When the 16-formula-unit anatase TiO2 cell containing 1 Dy_Ti and 1 F_O (zero-stress geometry in Pm, lowest-energy atomic arrangement found, directions of the perfect anatase cell, taking a ≤ b) is calculated with PBEsol on r²SCAN+rVV10 geometries (remark: not checked against measurements; functionals give different space groups), the a-axis Born effective charge averaged over the Ti atoms is 6.30 e, the mean Born effective charge Z*_bb of Ti is 6.41 e, the average dynamical effective charge of titanium in the c direction is 5.60 e, the a-axis Born effective charge averaged over the Dy atoms is 3.72 e, the mean Born effective charge Z*_bb of Dy is 4.58 e and the average dynamical effective charge of dysprosium in the c direction is 4.25 e. We ran HSE on a regular Si atom (as a self-trapping site) near the interface of La-doped HfO2/SiO2 on Si(001) (1.6 Å into the amorphous SiO2 from interface 2, the first interface of SiO2 with HfO2, at a site bonded to 4 O, Fermi level at the VBM of Si) (remark: one site in one model; not checked against measurements) and found that its formation energy of the 0 charge state from the as-built neutral site is 0.00 eV. We ran r²SCAN on vacancy-mediated Co diffusion in orthorhombic titanium disilicide (space group #63) (Ti-site substitution plus Ti vacancy, a < c < b cell convention) (remark: not checked against measurements) and found that its impurity–vacancy binding energy (positive if attractive) is 0.35 eV. We ran RPBE//r²SCAN+rVV10 on the reaction 1/2 H2(g) → H(surface) on H-covered Co(0001) at a coverage of 28.5 H atoms/nm², starting from the clean surface (0.63 nm² supercell) (remark: r2SCAN+rVV10 missed its lab check; a lower structure may exist; its electronic state is in doubt) and found that its average reaction energy from zero to this coverage is -0.10 eV and its average ΔE of reaction over the coverage range from 19.0 per nm² to the present coverage is 0.31 eV. We ran optB88-vdW//rev-vdW-DF2 on CH3CCHCCH2 adsorbed on Al/Cu-terminated θ-CuAl2(101) (remark: the same calculation in rev-vdW-DF2 missed its lab check) and found that its formation energy ΔE_f with respect to gaseous CH4 and H2 is 5.14 eV. We ran HSE06 on r²SCAN+rVV10 geometries on polar orthorhombic (Pca21) HfO2 with Gd on 6.25% of the cation sites and compensating vacancies on 1.56% of the O sites ((001) film at +1% biaxial strain, one quasi-random Hf30Gd2O63 cell, uniform polarization reversal through the tetragonal structure) (remark: not checked against measurements; the tetragonal structure is no minimum here, so the path may pass by others) and found that its energy barrier for polarization reversal is 70.5 meV per formula unit. We ran r²SCAN on bulk InSb (F-43m) in which 3.12% of the indium sites are occupied by lead (impurity density 4.5×10²⁰ cm⁻³) (neutral impurity centers of point symmetry -43m, periodically repeated, lattice vectors from the r2SCAN+rVV10 pristine crystal) (remark: not checked against measurements) and found that its interatomic distance from Pb averaged over its first nearest neighbors (1NN) is 2.951 Å, its off-centre displacement of lead is 0.00 Å and its mean undoped-host bond length at the substitution site is 2.824 Å. We ran r²SCAN on Ru substituting for Sc at the Σ3 (112)[1-10] symmetric tilt grain boundary in L12 Al3Sc (0.61 solute atoms per nm²) and found that its minimum Ru-Al distance is 2.55 Å and its segregation-induced normal expansion of the grain boundary, relative to the undecorated boundary is -0.07 Å.